Relaxed structures from a DFT study of a Ga vacancy near the interface of Al2SiO5 on GaN(0001)

They can include metastable forms and reference structures, such as a clean host or a free molecule. Learned potentials proposed many of the starting structures, and made any amorphous part.

A periodic cell (Al30Ga74H4N75O76Si15, charge +4, net moment 1 μB), relaxed in r2SCAN:
274
Lattice="11.4785 0 0 -0.4415 11.47 0 0.5053 -0.5656 23.5528" pbc="T T T"
N 3.624 0.868 0.047
N 0.484 1.657 0.009
N 2.705 3.933 0
N 8.087 5.552 0.015
N 9.413 10.898 0.015
N 1.014 10.129 0.054
N 4.028 9.004 0.302
Ga 8.543 0.788 0.492
Ga 5.416 1.423 0.553
Ga 10.718 3.017 0.611
Ga 7.591 3.729 0.555
Ga 1.449 5.262 0.604
Ga 9.945 5.984 0.572
Ga 9.025 9.098 0.624
Ga 6.225 9.966 0.63
Ga 2.227 2.155 0.675
Ga 4.429 4.175 0.685
Ga 7.049 6.984 0.682
N 4.215 7.944 0.716
Ga 0.618 8.336 0.659
Ga -0.329 11.396 0.716
Ga 2.693 10.642 0.759
N 8.5 0.707 2.452
N 5.416 1.461 2.499
N 10.723 2.998 2.55
N 7.623 3.755 2.497
N 4.529 4.532 2.523
N 1.459 5.317 2.531
N 9.85 6.047 2.514
N 6.751 6.825 2.532
N 5.88 9.923 2.502
N 2.319 2.215 2.586
N 3.673 7.633 2.603
N 0.593 8.342 2.563
N 8.978 9.109 2.56
N 2.777 10.644 2.631
N -0.318 11.39 2.617
Ga 6.755 0.231 3.211
Ga 8.953 2.486 3.179
Ga 5.88 3.244 3.196
Ga 2.742 4.02 3.224
Ga 11.169 4.783 3.208
Ga 8.089 5.521 3.192
Ga 4.965 6.332 3.173
Ga 1.92 7.083 3.221
Ga 10.296 7.823 3.218
Ga 7.205 8.624 3.226
Ga 9.377 10.902 3.222
Ga 3.664 0.97 3.257
Ga 0.546 1.717 3.258
Ga 4.118 9.384 3.259
Ga 0.999 10.117 3.285
N 6.746 0.198 5.137
N 8.948 2.479 5.115
N 5.853 3.247 5.12
N 2.764 4.008 5.147
N 11.167 4.777 5.137
N 8.071 5.542 5.121
N 4.978 6.303 5.111
N 10.29 7.841 5.149
N 7.181 8.61 5.142
N 3.65 0.953 5.179
N 0.559 1.71 5.184
N 1.894 7.079 5.16
N 4.108 9.383 5.179
N 1.007 10.131 5.199
N 9.385 10.901 5.152
Ga 11.591 -0.074 5.847
Ga 8.512 0.706 5.809
Ga 5.416 1.47 5.81
Ga 2.324 2.228 5.838
Ga 10.71 2.995 5.798
Ga 7.625 3.751 5.779
Ga 4.532 4.529 5.788
Ga 1.45 5.295 5.808
Ga 9.843 6.054 5.785
Ga 6.733 6.812 5.782
Ga 3.666 7.581 5.81
Ga 0.573 8.347 5.846
Ga 8.956 9.111 5.808
Ga 5.866 9.886 5.832
Ga 2.771 10.637 5.86
N 8.509 0.698 7.744
N 5.403 1.467 7.74
N 10.71 2.988 7.735
N 7.617 3.743 7.716
N 4.519 4.524 7.723
N 1.45 5.292 7.741
N 9.843 6.052 7.716
N 6.721 6.809 7.716
N 3.66 7.577 7.745
N 8.95 9.103 7.743
N 11.585 -0.086 7.793
N 2.318 2.216 7.785
N 0.576 8.365 7.786
N 5.852 9.876 7.765
N 2.763 10.624 7.804
Ga 8.065 5.541 8.321
Ga 6.736 0.203 8.38
Ga 3.655 0.934 8.428
Ga 0.534 1.705 8.406
Ga 8.95 2.481 8.387
Ga 5.838 3.258 8.372
Ga 2.764 4.018 8.398
Ga 11.164 4.772 8.364
Ga 4.959 6.295 8.411
Ga 1.902 7.075 8.409
Ga 10.284 7.835 8.39
Ga 7.183 8.585 8.385
Ga 9.366 10.88 8.428
Ga 4.089 9.338 8.451
Ga 1.002 10.143 8.494
N 8.075 5.543 10.242
N 6.721 0.219 10.308
N 8.952 2.488 10.345
N 5.821 3.266 10.311
N 11.173 4.763 10.308
N 1.9 7.076 10.341
N 10.301 7.823 10.329
N 7.175 8.566 10.317
N 3.647 0.925 10.388
N 0.51 1.692 10.364
N 2.746 4.011 10.356
N 4.946 6.271 10.363
N 4.087 9.311 10.404
N 9.325 10.872 10.385
N 0.99 10.17 10.508
Ga 5.41 1.472 10.944
Ga 2.292 2.212 10.888
Ga 7.601 3.789 10.862
Ga 1.443 5.311 10.948
Ga 9.831 6.041 10.859
Ga 6.727 6.781 10.901
Ga 5.866 9.872 10.924
Ga 8.462 0.707 10.977
Ga 10.705 3.009 10.968
Ga 4.506 4.513 11.029
Ga 0.576 8.329 10.981
Ga 8.925 9.049 11.034
Ga 11.492 -0.066 11.056
Ga 3.65 7.534 11.124
Ga 2.825 10.605 11.125
H 9.107 8.917 12.552
O 7.567 3.793 12.714
O 9.781 5.662 12.704
O 6.835 6.401 12.69
O 6.171 10.157 12.654
O 5.464 1.785 12.819
O 2.238 2.055 12.752
O 1.195 5.477 12.841
O 0.859 8.185 12.821
O 11.079 0.333 12.925
O 8.355 1.003 12.867
O 11.11 3.148 12.871
O 4.158 4.152 12.885
O 3.56 7.12 12.911
O 3.319 10.512 12.909
Al 7.129 2.212 13.414
Al 11.16 4.83 13.441
Al 0.605 1.76 13.498
Al 8.177 5.401 13.497
Al 3.866 2.229 13.583
Al 2.134 6.69 13.784
Al 9.513 0.117 13.927
Si 6.456 9.999 14.189
Al 6.333 7.02 14.297
Si 0.521 8.834 14.263
O 8.149 10.032 14.325
Si 4.259 4.762 14.407
O 1.286 10.249 14.446
Si 2.829 10.835 14.389
O 3.446 0.934 14.72
O 8.11 6.981 14.651
O 5.929 8.602 14.784
O 10.498 8.807 14.759
O 8.737 4.444 14.88
O 5.534 5.58 14.854
O 6.402 -0.296 15.149
O 7.217 2.301 15.102
O 4.084 3.253 15.107
O 2.911 5.489 15.054
O 1.204 7.578 15.146
Al 8.819 8.529 15.053
O 0.75 1.714 15.178
O 11.22 5.242 15.219
O 9.766 0.692 15.519
O 3.484 10.283 15.858
Si 9.795 4.779 15.959
Al 0.087 6.788 16.431
Al 0.945 0.762 16.54
Si 6.657 2.398 16.55
Al 5.489 -0.356 16.589
Al 3.532 2.346 16.637
O 5.275 1.518 16.832
Al 2.702 4.992 16.847
O 8.601 8.676 16.803
Al 9.475 1.62 16.877
O 10.101 3.409 16.854
O 1.718 3.474 16.905
O 9.748 6.133 16.886
O 0.659 10.524 16.898
O 6.584 3.866 17.163
O 2.583 0.956 17.294
O 1.442 6.133 17.408
Al 2.583 10.65 17.398
O 3.878 6.717 17.513
O 7.785 1.631 17.563
O 6.702 6.885 17.562
O 11.187 8.067 17.614
Al 11.712 3.231 17.72
O 3.931 3.873 17.674
O 6.516 10.083 17.796
O 11.203 1.395 17.872
Al 8.446 6.864 17.996
Si 8.082 9.619 18.003
Si 0.371 9.418 18.064
O 2.022 9.085 18.235
O 4.165 10.84 18.204
Si 5.295 6.979 18.278
Al 2.39 7.332 18.327
O 8.873 11.001 18.369
Al 5.48 4.062 18.459
O 8.229 8.378 19.147
Al 10.696 0.147 19.231
O 11.319 4.122 19.18
O 8.8 5.405 19.178
O 4.937 8.312 19.23
Al 5.417 10.182 19.198
O 5.374 5.635 19.315
O 11.269 10.239 19.296
Al 7.497 1.841 19.397
O 9.13 2.632 19.473
Si 9.73 4.19 19.626
O 6.185 3.007 19.7
O 6.975 0.189 20.015
O 2.338 7.02 19.99
O 10.677 0.935 20.879
Al 5.694 5.909 21.028
Al 8.072 8.202 20.992
Al 4.645 8.298 21.079
O 5.423 9.924 21.072
O 1.421 2.534 21.238
O 2.436 4.656 21.152
O 9.532 7.3 21.216
O 6.452 7.457 21.183
O 1.869 -0.379 21.32
O 10.097 3.925 21.269
O 8.103 9.948 21.279
O 7.639 2.116 21.355
O 4.593 2.335 21.427
Al 0.492 4.202 21.424
O 0.452 6.03 21.355
Si 2.481 6.273 21.389
O 0.401 8.62 21.408
Al 9.442 2.219 21.48
Si 6.768 10.803 21.455
Si 6.139 2.907 21.556
O 4.158 6.594 21.598
O 3.103 9.025 21.558
Al 0.846 0.952 21.695
Al 3.075 3.113 21.691
O 6.199 4.526 21.846
Si 11.003 7.309 21.786
Si 1.64 9.589 21.834
H 8.601 5.037 22.549
H 9.909 10.284 22.547
H 4.076 0.286 22.579
N 7.204 -0.35 23.237
N 2.147 6.448 23.185
N 9.485 1.975 23.386
N 11.739 4.165 23.419
N 6.322 2.624 23.454
N 10.855 7.257 23.541
N 7.806 8.077 23.461

A periodic cell (Al30Ga74H4N75O76Si15, net moment 1 μB), relaxed in r2SCAN:
274
Lattice="11.4785 0 0 -0.4415 11.47 0 0.5053 -0.5656 23.5528" pbc="T T T"
N 3.586 0.926 0.044
N 7.247 8.612 0.036
N 1 10.143 0.038
N 0.471 1.662 0.059
N 2.696 3.968 0.059
N 8.095 5.551 0.077
N 10.289 7.84 0.05
N 9.387 10.873 0.076
Ga 8.466 0.728 0.509
Ga 5.388 1.489 0.51
Ga 10.691 3.006 0.647
Ga 7.573 3.737 0.554
Ga 4.491 4.499 0.599
Ga 1.43 5.28 0.629
Ga 9.893 5.999 0.611
Ga 6.733 6.845 0.642
Ga 5.897 9.847 0.609
Ga 2.796 10.566 0.647
Ga 2.243 2.198 0.691
Ga 0.585 8.365 0.664
Ga 8.948 9.08 0.72
Ga -0.331 11.384 0.726
N 8.482 0.695 2.486
N 5.405 1.453 2.486
N 7.605 3.746 2.517
N 4.517 4.508 2.549
N 5.87 9.893 2.548
N 2.3 2.206 2.613
N 10.7 2.989 2.591
N 1.438 5.309 2.566
N 9.839 6.042 2.566
N 6.74 6.817 2.581
N 3.65 7.589 2.611
N 0.573 8.338 2.581
N 8.96 9.102 2.635
N 2.764 10.631 2.58
N -0.336 11.383 2.64
Ga 6.726 0.198 3.185
Ga 3.652 0.938 3.208
Ga 8.921 2.476 3.177
Ga 5.839 3.241 3.167
Ga 2.759 4.014 3.199
Ga 11.159 4.778 3.215
Ga 8.056 5.532 3.184
Ga 4.936 6.326 3.153
Ga 1.941 7.085 3.205
Ga 10.29 7.817 3.232
Ga 7.169 8.597 3.219
Ga 4.09 9.323 3.18
Ga 9.359 10.9 3.23
Ga 0.538 1.708 3.254
Ga 1.014 10.116 3.251
N 6.732 0.193 5.142
N 8.934 2.471 5.133
N 5.843 3.237 5.125
N 8.061 5.531 5.141
N 4.967 6.29 5.138
N 3.638 0.944 5.163
N 0.547 1.702 5.198
N 2.752 3.999 5.155
N 11.155 4.765 5.16
N 1.87 7.068 5.178
N 10.278 7.836 5.178
N 7.169 8.6 5.167
N 4.087 9.376 5.164
N 0.997 10.127 5.193
N 9.374 10.896 5.175
Ga 11.583 -0.084 5.835
Ga 8.494 0.698 5.799
Ga 5.401 1.464 5.784
Ga 2.319 2.221 5.815
Ga 10.697 2.986 5.79
Ga 7.607 3.745 5.767
Ga 4.522 4.522 5.773
Ga 1.443 5.286 5.796
Ga 9.829 6.043 5.778
Ga 6.717 6.804 5.772
Ga 3.655 7.576 5.774
Ga 0.569 8.343 5.83
Ga 8.936 9.104 5.801
Ga 5.839 9.876 5.799
Ga 2.768 10.627 5.827
N 8.505 0.694 7.749
N 5.389 1.468 7.732
N 10.703 2.984 7.741
N 7.608 3.739 7.722
N 4.509 4.516 7.729
N 1.443 5.281 7.746
N 9.839 6.044 7.722
N 6.714 6.804 7.726
N 3.653 7.57 7.736
N 11.573 -0.089 7.801
N 2.311 2.211 7.785
N 0.575 8.364 7.787
N 8.94 9.099 7.755
N 5.838 9.876 7.754
N 2.753 10.623 7.794
Ga 8.059 5.54 8.311
Ga 6.724 0.203 8.35
Ga 3.647 0.929 8.414
Ga 0.529 1.703 8.397
Ga 8.942 2.481 8.377
Ga 5.828 3.255 8.364
Ga 2.759 4.012 8.394
Ga 11.16 4.767 8.36
Ga 4.949 6.289 8.396
Ga 1.901 7.065 8.388
Ga 10.282 7.829 8.368
Ga 7.163 8.586 8.368
Ga 4.077 9.331 8.425
Ga 9.356 10.873 8.43
Ga 0.997 10.143 8.476
N 8.078 5.552 10.239
N 6.716 0.232 10.275
N 8.952 2.495 10.339
N 5.818 3.27 10.312
N 11.171 4.76 10.313
N 1.903 7.06 10.326
N 10.311 7.817 10.308
N 7.15 8.574 10.31
N 3.642 0.921 10.386
N 0.506 1.696 10.364
N 2.745 4.01 10.365
N 4.942 6.265 10.36
N 4.075 9.304 10.384
N 9.313 10.861 10.412
N 0.983 10.175 10.496
Ga 5.407 1.471 10.939
Ga 2.291 2.21 10.888
Ga 7.601 3.799 10.854
Ga 9.834 6.044 10.858
Ga 6.721 6.783 10.89
Ga 0.587 8.326 10.947
Ga 5.849 9.889 10.902
Ga 8.444 0.719 10.968
Ga 10.702 3.011 10.978
Ga 4.505 4.514 11.044
Ga 1.438 5.306 10.96
Ga 8.915 9.022 11.015
Ga 11.49 -0.061 11.054
Ga 3.646 7.529 11.115
Ga 2.821 10.596 11.117
H 9.031 8.663 12.495
O 6.009 10.353 12.615
O 7.571 3.835 12.703
O 9.79 5.678 12.707
O 6.838 6.41 12.679
O 8.349 1.09 12.84
O 5.455 1.818 12.801
O 2.235 2.092 12.752
O 0.957 8.185 12.762
O 11.086 0.375 12.91
O 11.101 3.162 12.888
O 4.163 4.166 12.915
O 1.186 5.461 12.864
O 3.572 7.085 12.897
O 3.307 10.454 12.888
Al 7.11 2.266 13.411
Al 0.615 1.782 13.514
Al 11.141 4.837 13.487
Al 8.188 5.433 13.507
Al 3.867 2.244 13.603
Al 2.151 6.666 13.789
Al 9.505 0.187 13.892
O 8.137 10.098 14.022
Si 6.449 10.084 14.103
Si 0.55 8.83 14.19
Al 6.348 7.049 14.281
Si 4.277 4.77 14.446
O 1.33 10.218 14.441
Si 2.87 10.806 14.382
O 10.493 8.891 14.495
O 8.125 7.041 14.621
O 5.937 8.655 14.632
O 3.46 0.905 14.66
O 8.737 4.48 14.887
O 5.557 5.606 14.851
Al 8.831 8.639 14.859
O 7.102 2.402 15.083
O 4.088 3.257 15.137
O 2.942 5.511 15.094
O 1.157 7.549 15.087
O 6.473 -0.28 15.173
O 0.78 1.729 15.188
O 11.182 5.25 15.265
O 9.724 0.751 15.478
O 3.546 10.28 15.845
Si 9.752 4.756 16.033
Al 0.088 6.757 16.426
O 8.612 9.234 16.433
Al 1.043 0.824 16.571
Si 6.659 2.435 16.576
Al 5.606 -0.381 16.659
Al 3.62 2.388 16.735
O 5.293 1.516 16.842
O 10.094 3.371 16.865
O 0.738 10.578 16.871
Al 9.477 1.37 17.02
O 1.749 3.513 16.962
Al 2.765 5.034 16.951
O 9.688 6.11 16.964
O 6.59 3.887 17.224
O 2.67 0.979 17.303
O 1.457 6.181 17.402
O 11.147 8.144 17.406
Al 2.642 10.644 17.389
O 7.755 1.595 17.525
Al 11.702 3.239 17.711
O 3.988 3.874 17.747
O 3.894 6.604 17.656
O 6.705 6.763 17.744
Si 8.128 9.696 17.847
O 6.513 10.118 17.775
O 11.293 1.387 17.886
Si 0.376 9.424 17.968
Al 8.427 6.727 18.234
O 2.015 9.062 18.179
O 4.193 10.805 18.222
O 9.342 -0.283 18.253
Al 2.419 7.336 18.396
Si 5.305 6.893 18.509
Al 5.539 4.069 18.593
O 8.427 8.435 18.835
O 11.308 4.081 19.184
Al 5.413 10.049 19.232
O 11.232 10.191 19.211
Al 10.735 0.145 19.258
O 8.812 5.294 19.276
O 4.935 8.288 19.267
Al 7.523 1.708 19.384
O 9.151 2.521 19.428
O 6.194 2.813 19.64
O 5.339 5.58 19.553
Si 9.739 4.066 19.663
O 7.045 0.068 19.975
O 2.089 6.958 19.999
O 10.672 0.884 20.913
O 5.339 9.987 21.103
O 2.315 4.691 21.217
O 1.746 -0.388 21.296
O 7.659 1.956 21.34
O 1.408 2.54 21.296
O 10.094 3.787 21.291
O 9.376 7.305 21.296
O 6.334 7.486 21.332
O 8.029 9.852 21.336
O 4.605 2.587 21.413
O 0.233 5.995 21.399
Si 2.409 6.314 21.415
O 0.243 8.627 21.444
O 2.93 9.018 21.362
Si 6.234 2.912 21.519
Al 0.444 4.206 21.525
O 6.696 4.462 21.486
Al 5.655 5.862 21.464
Si 6.737 10.789 21.486
Al 9.427 2.118 21.552
O 4.021 6.639 21.596
Al 4.592 8.386 21.564
Al 7.914 8.135 21.685
Al 0.826 0.969 21.759
Al 3.041 3.188 21.765
Si 10.867 7.301 21.841
Si 1.526 9.576 21.813
H 4.041 0.345 22.576
H 8.56 5.003 22.61
H 9.894 10.233 22.609
N 2.056 6.465 23.198
N 7.187 -0.337 23.259
N 9.467 1.932 23.44
N 6.314 2.682 23.418
N 5.647 5.572 23.41
N 11.702 4.164 23.488
N 4.683 8.906 23.454

A periodic cell (Al30Ga74H4N75O76Si15, charge +3), relaxed in r2SCAN:
274
Lattice="11.4785 0 0 -0.4415 11.47 0 0.5053 -0.5656 23.5528" pbc="T T T"
N 0.491 1.631 0.009
N 2.699 3.898 0.04
N 8.078 5.548 0.035
N 9.411 10.883 0.02
N 3.625 0.807 0.084
N 1.027 10.112 0.069
Ga 8.517 0.738 0.497
N 4.132 9.022 0.494
Ga 5.407 1.407 0.55
Ga 10.724 2.993 0.608
Ga 7.604 3.72 0.557
Ga 1.466 5.325 0.559
Ga 9.949 5.996 0.552
Ga 0.657 8.271 0.584
Ga 9 9.078 0.597
Ga 6.031 9.867 0.58
Ga 2.236 2.111 0.681
Ga 4.424 4.161 0.683
Ga 6.997 6.979 0.685
Ga -0.315 11.36 0.705
Ga 2.765 10.499 0.762
N 4.308 7.932 1.117
N 3.784 7.713 2.391
N 8.508 0.713 2.464
N 5.417 1.473 2.507
N 7.633 3.759 2.506
N 4.537 4.538 2.524
N 1.482 5.334 2.522
N 9.864 6.053 2.514
N 0.601 8.358 2.535
N 5.892 9.949 2.532
N 2.316 2.225 2.599
N 10.732 3 2.556
N 6.777 6.824 2.561
N 8.986 9.115 2.557
N -0.321 11.397 2.618
N 2.758 10.678 2.666
Ga 6.769 0.244 3.204
Ga 8.963 2.488 3.173
Ga 5.892 3.245 3.191
Ga 2.742 4.026 3.209
Ga 11.18 4.788 3.185
Ga 8.113 5.526 3.189
Ga 5.019 6.306 3.16
Ga 1.867 7.092 3.18
Ga 10.301 7.835 3.193
Ga 7.215 8.644 3.209
Ga 9.38 10.903 3.211
Ga 3.656 0.99 3.256
Ga 0.547 1.716 3.254
Ga 4.14 9.507 3.281
Ga 0.995 10.13 3.271
N 6.748 0.215 5.144
N 8.954 2.49 5.118
N 5.857 3.263 5.121
N 2.769 4.017 5.141
N 11.178 4.789 5.128
N 8.078 5.549 5.126
N 4.97 6.325 5.088
N 1.924 7.099 5.112
N 10.3 7.849 5.14
N 7.188 8.621 5.142
N 3.654 0.967 5.188
N 0.562 1.718 5.188
N 4.109 9.386 5.181
N 1.005 10.141 5.199
N 9.387 10.909 5.152
Ga 11.589 -0.066 5.843
Ga 8.517 0.716 5.803
Ga 5.418 1.484 5.809
Ga 2.325 2.239 5.835
Ga 10.716 3.007 5.789
Ga 7.631 3.761 5.776
Ga 4.532 4.539 5.777
Ga 1.459 5.307 5.786
Ga 9.851 6.064 5.774
Ga 6.741 6.827 5.768
Ga 3.672 7.594 5.811
Ga 0.58 8.36 5.827
Ga 8.964 9.118 5.798
Ga 5.879 9.899 5.826
Ga 2.763 10.654 5.855
N 8.512 0.709 7.742
N 5.399 1.482 7.741
N 10.712 3.001 7.732
N 7.616 3.754 7.716
N 4.516 4.539 7.715
N 1.452 5.308 7.727
N 9.847 6.061 7.71
N 6.717 6.819 7.707
N 3.658 7.586 7.741
N 8.951 9.11 7.742
N 11.584 -0.077 7.796
N 2.317 2.23 7.787
N 0.583 8.371 7.773
N 5.849 9.889 7.761
N 2.761 10.635 7.802
Ga 8.066 5.555 8.31
Ga 6.736 0.218 8.37
Ga 3.651 0.946 8.427
Ga 0.533 1.716 8.405
Ga 8.952 2.494 8.38
Ga 5.835 3.272 8.368
Ga 2.762 4.032 8.396
Ga 11.167 4.783 8.358
Ga 4.958 6.304 8.409
Ga 1.901 7.083 8.41
Ga 10.29 7.842 8.38
Ga 7.179 8.597 8.377
Ga 4.086 9.35 8.447
Ga 9.364 10.888 8.426
Ga 0.999 10.151 8.489
N 8.075 5.561 10.234
N 6.717 0.236 10.293
N 8.95 2.503 10.339
N 5.813 3.281 10.308
N 11.172 4.772 10.307
N 1.896 7.08 10.343
N 10.308 7.83 10.32
N 7.162 8.581 10.313
N 3.639 0.932 10.39
N 0.505 1.704 10.365
N 2.74 4.023 10.359
N 4.938 6.281 10.36
N 4.077 9.319 10.398
N 9.316 10.879 10.388
N 0.982 10.178 10.505
Ga 7.597 3.804 10.849
Ga 5.403 1.483 10.938
Ga 2.286 2.222 10.893
Ga 9.831 6.052 10.858
Ga 6.72 6.793 10.893
Ga 5.856 9.892 10.916
Ga 8.453 0.725 10.97
Ga 10.701 3.021 10.974
Ga 4.501 4.525 11.041
Ga 1.436 5.318 10.963
Ga 0.579 8.338 10.986
Ga 8.922 9.05 11.019
Ga 11.484 -0.055 11.054
Ga 3.645 7.542 11.13
Ga 2.817 10.611 11.128
H 9.076 8.84 12.525
O 6.037 10.27 12.645
O 7.556 3.817 12.698
O 9.775 5.677 12.705
O 6.81 6.402 12.678
O 5.442 1.809 12.806
O 2.221 2.072 12.758
O 0.903 8.194 12.828
O 11.061 0.352 12.914
O 8.341 1.044 12.853
O 11.096 3.159 12.884
O 4.138 4.168 12.898
O 1.17 5.482 12.859
O 3.544 7.105 12.911
O 3.264 10.479 12.915
Al 7.107 2.243 13.4
Al 0.59 1.765 13.508
Al 11.136 4.836 13.471
Al 8.165 5.425 13.49
Al 3.853 2.241 13.595
Al 2.106 6.708 13.79
Al 9.487 0.133 13.911
Si 6.404 10.038 14.156
O 8.094 10.058 14.19
Al 6.313 7.03 14.284
Si 0.498 8.844 14.26
Si 4.231 4.778 14.425
Si 2.811 10.827 14.402
O 1.264 10.254 14.48
O 8.093 7.01 14.626
O 10.45 8.897 14.626
O 3.441 0.925 14.704
O 5.893 8.619 14.712
O 8.706 4.458 14.863
O 5.511 5.598 14.859
Al 8.789 8.585 14.963
O 7.129 2.326 15.082
O 4.047 3.267 15.121
O 2.893 5.518 15.081
O 6.384 -0.3 15.182
O 0.725 1.677 15.189
O 1.122 7.562 15.155
O 11.183 5.219 15.266
O 9.721 0.654 15.52
O 3.459 10.271 15.873
Si 9.742 4.726 15.983
Al 0.925 0.691 16.53
Si 6.603 2.401 16.544
Al 11.554 6.733 16.482
Al 5.457 -0.351 16.618
Al 3.47 2.359 16.664
O 8.586 8.901 16.651
O 5.218 1.522 16.841
O 10.052 3.316 16.796
O 1.726 3.467 16.872
Al 2.701 5.008 16.889
O 9.679 6.071 16.933
O 0.658 10.462 16.936
Al 9.429 1.473 16.956
O 6.546 3.869 17.164
O 2.554 0.92 17.282
Al 2.548 10.599 17.425
O 7.708 1.607 17.541
O 1.438 6.133 17.484
Al 11.682 3.175 17.63
O 3.862 6.692 17.59
O 6.714 6.901 17.601
O 11.108 8.035 17.592
O 3.906 3.87 17.717
O 6.479 10.107 17.806
O 11.218 1.344 17.859
Si 8.068 9.684 17.916
Al 8.429 6.745 18.109
Si 0.324 9.353 18.093
O 4.122 10.811 18.227
O 9.277 -0.357 18.307
Si 5.298 6.974 18.322
O 1.969 9.016 18.307
Al 5.466 4.046 18.485
Al 2.391 7.274 18.498
O 11.267 4.088 19.047
O 8.292 8.427 19.038
Al 10.683 0.138 19.244
Al 5.392 10.18 19.223
O 8.764 5.338 19.264
O 5.412 5.622 19.337
O 4.93 8.307 19.262
O 11.163 10.169 19.297
Al 7.481 1.811 19.382
O 9.123 2.56 19.421
Si 9.746 4.113 19.624
O 6.197 2.992 19.703
O 6.899 0.193 20.001
O 2.415 6.962 20.168
O 10.702 0.901 20.888
Al 8.118 8.319 20.878
Al 5.865 5.918 21.02
O 6.567 7.493 21.092
Al 4.713 8.288 21.147
O 5.448 9.915 21.095
O 1.438 2.538 21.25
O 10.125 3.8 21.244
O 11.656 5.923 21.237
O 9.534 7.457 21.194
O 8.12 10.048 21.217
O 1.875 -0.422 21.304
O 2.465 4.683 21.274
O 7.65 2.053 21.353
O 4.612 2.371 21.441
O 0.475 8.551 21.402
Al 9.454 2.146 21.507
Al 0.495 4.223 21.518
Si 6.756 10.846 21.464
Si 6.173 2.901 21.559
Si 2.699 6.279 21.605
O 3.165 9.018 21.618
Al 0.883 0.935 21.693
Al 3.081 3.115 21.73
O 4.361 6.579 21.669
O 6.346 4.513 21.812
Si 10.998 7.274 21.758
Si 1.674 9.551 21.856
H 4.073 0.217 22.616
H 8.573 5.029 22.569
H 9.916 10.278 22.551
N 7.189 -0.372 23.247
N 2.251 6.452 23.262
N 9.478 1.935 23.408
N 6.33 2.621 23.459
N 11.73 4.139 23.46
N 10.837 7.252 23.526
N 7.772 8.075 23.512
